Computed values

With GFN1-xTB (tight binding), we obtain for ordered Ga$_{0.5}$Al$_{0.5}$As [P3m1, #156] (-0.75% equibiaxial strain in (0001)) an E$_{strain}$ of 1.087 meV atom⁻¹ and an avg. in-plane stress (+ = tension) of -1.022 GPa. Calculations on TaN [P63mc] with DFT (PBE) yield a density of electronic states g(E) within roughly 0.2 eV on either side of the Fermi level of 0.213 states/eV per atom, a mean Fermi speed of 2.889 10⁵ m/s and an E − E(P$\bar{6}$2m) of 406.5 meV atom⁻¹.